DFT results

## tetragonal CuFeSe₂ (copper iron selenide) (P4̄2m)
r²SCAN linear response results
magnon bandwidth from linear-response theory: 162 meV
Curie-Weiss temperature from linear response: -1084 K
magnon velocity from linear response: 67.2 km/s